Q: What does r²SCAN give for HfCo2Ga3 in P6/mmm?
A: The sizes of spin moments (with spin-orbit coupling, Co) is 0.53 μB.

Task: estimate the r²SCAN result for Ba2EuUO6 in #14.
Answer: sizes of spin moments (with spin-orbit coupling, Eu) 6.18 μB, sizes of spin moments (with spin-orbit coupling, U) 0.52 μB and net spin moment (with spin-orbit coupling) 6.92 μB per formula unit

Task: estimate the r²SCAN result for Nb12VSn3 in Pmmm.
Answer: sizes of spin moments (with spin-orbit coupling, V) 0.87 μB and net spin moment (with spin-orbit coupling) 0.09 μB per formula unit

Task: estimate the r2SCAN+U result for FeGa2SnO6 in #1.
Answer: sizes of spin moments (with spin-orbit coupling, Fe) 3.41 μB and net spin moment (with spin-orbit coupling) 4.00 μB per formula unit

Task: estimate the r2SCAN+U result for BFO in #167.
Answer: sizes of spin moments (with spin-orbit coupling, Fe) 3.94 μB

Q: What does r2SCAN+U give for Rb2TlCo2F7 in #44?
A: The sizes of spin moments (with spin-orbit coupling, Co) is 2.63 μB.

Q: What does r²SCAN give for PbGd2F8 in #12?
A: The sizes of spin moments (with spin-orbit coupling, Gd) is 6.84 μB.

Task: estimate the r2SCAN+U result for Tl2MnVF6 in #225.
Answer: sizes of spin moments (with spin-orbit coupling, Mn) 4.27 μB, sizes of spin moments (with spin-orbit coupling, V) 2.26 μB and net spin moment (with spin-orbit coupling) 2.00 μB per formula unit

Q: What does r2SCAN+rVV10 give for Cs5PaO6 in #12?
A: The sizes of spin moments (with spin-orbit coupling, Pa) is 0.16 μB, the sizes of spin moments (with spin-orbit coupling, O) is 0.23 μB and the net spin moment (with spin-orbit coupling) is 1.67 μB per formula unit.

Q: What does r2SCAN+rVV10 give for CsPaTe2Cl in #11?
A: The sizes of spin moments (with spin-orbit coupling, Pa) is 0.87 μB.

Task: estimate the r2SCAN+rVV10 result for Ba6HgTe3I2 in C2/m.
Answer: sizes of spin moments (with spin-orbit coupling, Hg) 0.40 μB

Task: estimate the r²SCAN result for CuCm2O4 in #139.
Answer: sizes of spin moments (with spin-orbit coupling, Cu) 0.37 μB and sizes of spin moments (with spin-orbit coupling, Cm) 6.12 μB